First-principles data

Task: estimate the rVV10 result for CH$_{4}$N$_{2}$Se (P2$_{1}$2$_{1}$2, no. 18) (at 3 GPa).
Answer: volume 10 A^3/atom

Task: estimate the MGGAC result for ordered Hg$_{0.5}$Zn$_{0.5}$Se$_{0.5}$Te$_{0.5}$ (Pmn2$_{1}$, no. 31).
Answer: calculated VBM–CBM gap 0.9 eV

Task: estimate the DFT-LDA result for V$_{2}$RuNi$_{2}$Si$_{4}$ (P3m1, no. 156).
Answer: magnetic moment per atom 0.1 Bohr magnetons per atom

Q: What does r2SCAN0 give for Ag2CdSiSe3Te (Cm) (at 1 GPa)?
A: The calculated minimum direct band gap is 2.167 eV.

Task: estimate the rVV10 result for TiCl$_{2}$ (Fmm2, no. 42).
Answer: volume 20 A^3/atom

Task: estimate the DFT (PBEsol) result for wurtzite MgSe (P63mc) (-0.75% uniaxial strain along [1-100]) (remark: without LO-TO splitting).
Answer: maximum zone-center phonon frequency (no LO-TO splitting) 291 cm⁻¹

Task: estimate the DFT-LDA result for ordered Hf$_{0.75}$Ti$_{0.25}$Se$_{1.25}$Te$_{0.75}$ (P3m1, no. 156) (+0.8% uniaxial strain along [1-100]) (remark: doubtful).
Answer: DOS near E$_{F}$ (about ±0.4 eV) 0.306 states/eV per atom

Task: estimate the PET-OMat-S (machine-learned potential) result for NiMg$_{3}$ (Pm-3m, no. 221).
Answer: volume 18 A^3/atom

Q: What does EAM (force field) give for Fe2CoPd3Ni2 (R3m)?
A: The bulk modulus B$_{0}$ is 160 GPa.

Q: What does HSE12s give for Co$_{3}$Pd$_{4}$Ni (Pmm2, no. 25)?
A: The DOS near E$_{F}$ (about ±0.2 eV) is 0.332 states/eV per atom, the spin polarisation in the vicinity of the Fermi level is -38.23 % and the maximum site-projected spin moment is 2.657 μB.

Q: What does AM05 give for Rb$_{2}$TlCl$_{5}$ (I4mm, no. 107) (remark: without LO-TO splitting)?
A: The maximum zone-center phonon frequency (no LO-TO splitting) is 275 cm⁻¹.

Task: estimate the PBEsol+DMFT result for MoPO4 (Cmcm) (at 15 GPa) (remark: not the ground state).
Answer: largest persistent d-electron local moment in the paramagnet 2.832 μB and maximum equal-time d-shell moment 2.985 μB